First-principles data

Mg8SeSTe6 in Pm by DD-RSH-CAM => computed band gap 3.79 eV
Ta2RuRh in Fm-3m by DFT (r2SCAN) => density of states within about 0.2 eV of the Fermi level 1.379 states/eV per atom, mean Fermi velocity 3.366 10⁵ m/s
K2HgSe in Fm-3m by vdW-DF2 => volume 33.6 Å³/atom
NaSbSe2 in R-3m, +0.75% biaxial strain in the (11-20) plane by DFT (r2SCAN) => lowest optical phonon at the zone centre (negative if imaginary) 40.73 cm⁻¹
Sc3PdNi2 in P4/mmm by rev-vdW-DF2 => density of states within about 0.2 eV of the Fermi level 0.625 states/eV per atom
In3AsS2Se4 in Cm, in the Sb3AsS2Se4 lattice by MACE-MPA-0+D3(BJ) (machine-learned potential) (remark: without LO-TO splitting) => highest zone-center phonon 261 cm-1
ordered Sn0.5Ge2.5N4 in Pm by DFT (r2SCAN) => electron effective mass 0.23 m_e
TiPd2 in I4/mmm by AM05 => lowest optical phonon at the zone centre (negative if imaginary) 143.8 cm⁻¹
BiIn2LaTe6 in Cm by r2SCAN+D3(BJ) => formation energy -0.66 eV/atom
Co2ZnSn in Fm-3m, +2.4% (110) biaxial strain, out-of-plane dimension fixed by optB88-vdW => magnetic moment 0.13 μB/atom
K2Li2SeTe in P4mm by DFT-PBEsol => electron effective mass 0.26 m_e
In2SeMoO8 in Cmmm by DFT (r2SCAN) (remark: without LO-TO splitting) => highest zone-center phonon 798 cm-1
Ca3SSe2 in Immm by TASK => computed smallest direct gap 4.130 eV
PbZnSSe in P63mc by hybrid DFT (HSE06) => computed band gap 1.77 eV
Nb2CSb MAX phase by MS1 => density of states within about 0.2 eV of the Fermi level 0.552 states/eV per atom
BaLaGa4 in P6/mmm by HSE12s => volume 26.6 Å³/atom
HgO in R3m by CAM-B3LYP => computed smallest direct gap 1.849 eV
post-perovskite MgGeO3 in Cmcm by G0W0+BSE => refractive index at 589 nm with excitons 1.920 [measured: MgGeO3 (phase not stated): refractive index 1.741 (at 589 nm, least principal value)]
Sc5GaN6 in P2/m by DFT-PBEsol => bulk modulus 212 GPa
Ag4Zn2Ga in Cmmm by HSE03 => density of states within about 0.2 eV of the Fermi level 0.232 states/eV per atom
Mo3WO12 in Cm, at 2 GPa by PET-MAD-S 1.6 (machine-learned potential) => volume 13.9 Å³/atom
Rb2TlInO4 in P2/m, +1% biaxial strain in the (010) plane by r2SCAN0 => computed smallest direct gap 3.598 eV
Ca2PdZn2 in Immm by vdW-DF-cx => density of states within about 0.2 eV of the Fermi level 0.567 states/eV per atom
Nb2MoO8 in Cm by hybrid DFT (HSE06) => formation energy -2.42 eV/atom